G0W0@r2SCAN (with r2SCAN's spin-orbit coupling added) run on Sc4SeS5 (Pmmm) finished: calculated lowest direct G₀W₀ quasiparticle gap including SOC = 2.41 eV, calculated ΔE_g (direct minus fundamental, SOC-corrected G0W0) = 0.00 eV
G0W0@r2SCAN (with r2SCAN's spin-orbit coupling added) run on LiBiS2 (Fd-3m) finished: calculated lowest direct G₀W₀ quasiparticle gap including SOC = 2.22 eV, calculated ΔE_g (direct minus fundamental, SOC-corrected G0W0) = 0.33 eV
G0W0@r2SCAN (with r2SCAN's spin-orbit coupling added) run on MgInAlS4 (Imma) finished: calculated lowest direct G₀W₀ quasiparticle gap including SOC = 3.09 eV, calculated ΔE_g (direct minus fundamental, SOC-corrected G0W0) = 0.00 eV
G0W0@r2SCAN (with r2SCAN's spin-orbit coupling added) run on Mg2CdSeS2 (Cmc21) finished: calculated lowest direct G₀W₀ quasiparticle gap including SOC = 4.07 eV, calculated ΔE_g (direct minus fundamental, SOC-corrected G0W0) = 0.00 eV
G0W0@r2SCAN (with r2SCAN's spin-orbit coupling added) run on ordered Mg0.25Cd0.75Te (P-43m) finished: calculated lowest direct G₀W₀ quasiparticle gap including SOC = 2.06 eV, calculated ΔE_g (direct minus fundamental, SOC-corrected G0W0) = 0.00 eV
G0W0@r2SCAN (with r2SCAN's spin-orbit coupling added) run on Sr5Sb2O2 (Ima2) finished: calculated lowest direct G₀W₀ quasiparticle gap including SOC = 2.43 eV, calculated ΔE_g (direct minus fundamental, SOC-corrected G0W0) = 0.07 eV
G0W0@r2SCAN (with r2SCAN's spin-orbit coupling added) run on ordered BaIn1.5Ga0.5P2 (P3m1) finished: calculated lowest direct G₀W₀ quasiparticle gap including SOC = 0.60 eV, calculated ΔE_g (direct minus fundamental, SOC-corrected G0W0) = 0.00 eV
G0W0@r2SCAN (with r2SCAN's spin-orbit coupling added) run on ZrAuIn (F-43m) finished: calculated lowest direct G₀W₀ quasiparticle gap including SOC = 0.79 eV, calculated ΔE_g (direct minus fundamental, SOC-corrected G0W0) = 0.29 eV
G0W0@r2SCAN (with r2SCAN's spin-orbit coupling added) run on BeZrN2 (P3m1) finished: calculated lowest direct G₀W₀ quasiparticle gap including SOC = 3.70 eV, calculated ΔE_g (direct minus fundamental, SOC-corrected G0W0) = 0.62 eV
G0W0@r2SCAN (with r2SCAN's spin-orbit coupling added) run on normal spinel magnesium orthostannate (Fd-3m) finished: calculated lowest direct G₀W₀ quasiparticle gap including SOC = 4.76 eV, calculated ΔE_g (direct minus fundamental, SOC-corrected G0W0) = 0.00 eV
G0W0@r2SCAN (with r2SCAN's spin-orbit coupling added) run on Ba2BiNbO6 (R-3) finished: calculated lowest direct G₀W₀ quasiparticle gap including SOC = 3.13 eV, calculated ΔE_g (direct minus fundamental, SOC-corrected G0W0) = 0.04 eV
G0W0@r2SCAN run on Al4Si2C5 (R-3m) finished: calculated lowest direct G₀W₀ quasiparticle gap including SOC = 2.78 eV, calculated ΔE_g (direct minus fundamental, SOC-corrected G0W0) = 0.69 eV
G0W0@r2SCAN run on wurtzite magnesium sulfide finished: calculated lowest direct G₀W₀ quasiparticle gap including SOC = 5.60 eV, calculated ΔE_g (direct minus fundamental, SOC-corrected G0W0) = 0.00 eV
G0W0@r2SCAN (with r2SCAN's spin-orbit coupling added) run on NaZnSb (sodium zinc antimonide) (Pbca) finished: calculated lowest direct G₀W₀ quasiparticle gap including SOC = 0.77 eV, calculated ΔE_g (direct minus fundamental, SOC-corrected G0W0) = 0.03 eV
G0W0@r2SCAN (with r2SCAN's spin-orbit coupling added) run on CaRe2O8 (calcium perrhenate) (P213) finished: calculated lowest direct G₀W₀ quasiparticle gap including SOC = 7.77 eV, calculated ΔE_g (direct minus fundamental, SOC-corrected G0W0) = 0.02 eV
G0W0@r2SCAN (with r2SCAN's spin-orbit coupling added) run on ordered Sr2Ge0.5Si0.5B2O7 (P-4) finished: calculated lowest direct G₀W₀ quasiparticle gap including SOC = 7.79 eV, calculated ΔE_g (direct minus fundamental, SOC-corrected G0W0) = 0.16 eV
G0W0@r2SCAN (with r2SCAN's spin-orbit coupling added) run on BaSr2Be4Si4B4O21 (Pmn21) finished: calculated lowest direct G₀W₀ quasiparticle gap including SOC = 9.77 eV, calculated ΔE_g (direct minus fundamental, SOC-corrected G0W0) = 0.30 eV
G0W0@r2SCAN (with r2SCAN's spin-orbit coupling added) run on Sr2Ge (distrontium germanide) (Fm-3m) finished: calculated lowest direct G₀W₀ quasiparticle gap including SOC = 0.98 eV, calculated ΔE_g (direct minus fundamental, SOC-corrected G0W0) = 0.00 eV
G0W0@r2SCAN (with r2SCAN's spin-orbit coupling added) run on CdIn2SnP4 (I-4) finished: calculated lowest direct G₀W₀ quasiparticle gap including SOC = 1.16 eV, calculated ΔE_g (direct minus fundamental, SOC-corrected G0W0) = 0.00 eV
G0W0@r2SCAN (with r2SCAN's spin-orbit coupling added) run on CaCd2Sb2 (P-3m1) finished: calculated lowest direct G₀W₀ quasiparticle gap including SOC = 0.72 eV, calculated ΔE_g (direct minus fundamental, SOC-corrected G0W0) = 0.08 eV
G0W0@r2SCAN (with r2SCAN's spin-orbit coupling added) run on KHgSbTe3 (Pmn21) finished: calculated lowest direct G₀W₀ quasiparticle gap including SOC = 1.69 eV, calculated ΔE_g (direct minus fundamental, SOC-corrected G0W0) = 0.00 eV
G0W0@r2SCAN (with r2SCAN's spin-orbit coupling added) run on SrBr2 (strontium bromide) (P4/n) finished: calculated lowest direct G₀W₀ quasiparticle gap including SOC = 6.80 eV, calculated ΔE_g (direct minus fundamental, SOC-corrected G0W0) = 0.00 eV
G0W0@r2SCAN (with r2SCAN's spin-orbit coupling added) run on Tl2ReTcS4 (R-3) finished: calculated lowest direct G₀W₀ quasiparticle gap including SOC = 1.75 eV, calculated ΔE_g (direct minus fundamental, SOC-corrected G0W0) = 0.00 eV
G0W0@r2SCAN (with r2SCAN's spin-orbit coupling added) run on CdGeS (Pmn21) finished: calculated lowest direct G₀W₀ quasiparticle gap including SOC = 1.13 eV, calculated ΔE_g (direct minus fundamental, SOC-corrected G0W0) = 0.00 eV
G0W0@r2SCAN (with r2SCAN's spin-orbit coupling added) run on NaGa3(SeO4)2F6 (R-3m) finished: calculated lowest direct G₀W₀ quasiparticle gap including SOC = 7.35 eV, calculated ΔE_g (direct minus fundamental, SOC-corrected G0W0) = 0.00 eV
G0W0@r2SCAN (with r2SCAN's spin-orbit coupling added) run on BaSn3S4 (R3) finished: calculated lowest direct G₀W₀ quasiparticle gap including SOC = 2.50 eV, calculated ΔE_g (direct minus fundamental, SOC-corrected G0W0) = 0.15 eV
G0W0@r2SCAN (with r2SCAN's spin-orbit coupling added) run on Hf2TiO6 (Pbcn) finished: calculated lowest direct G₀W₀ quasiparticle gap including SOC = 5.43 eV, calculated ΔE_g (direct minus fundamental, SOC-corrected G0W0) = 0.00 eV
G0W0@r2SCAN (with r2SCAN's spin-orbit coupling added) run on CaZn2Ga2P4 (R-3m) finished: calculated lowest direct G₀W₀ quasiparticle gap including SOC = 1.07 eV, calculated ΔE_g (direct minus fundamental, SOC-corrected G0W0) = 0.12 eV
G0W0@r2SCAN (with r2SCAN's spin-orbit coupling added) run on Tl6Ti2O6S (C2/m) finished: calculated lowest direct G₀W₀ quasiparticle gap including SOC = 2.60 eV, calculated ΔE_g (direct minus fundamental, SOC-corrected G0W0) = 0.25 eV
G0W0@r2SCAN (with r2SCAN's spin-orbit coupling added) run on B2AsP (P-4m2) finished: calculated lowest direct G₀W₀ quasiparticle gap including SOC = 2.14 eV, calculated ΔE_g (direct minus fundamental, SOC-corrected G0W0) = 0.18 eV
G0W0@r2SCAN (with r2SCAN's spin-orbit coupling added) run on MgAlSiAs3 (C2221) finished: calculated lowest direct G₀W₀ quasiparticle gap including SOC = 2.35 eV, calculated ΔE_g (direct minus fundamental, SOC-corrected G0W0) = 0.19 eV
G0W0@r2SCAN (with r2SCAN's spin-orbit coupling added) run on K3Bi2V3O12 (C2/c) finished: calculated lowest direct G₀W₀ quasiparticle gap including SOC = 4.67 eV, calculated ΔE_g (direct minus fundamental, SOC-corrected G0W0) = 0.01 eV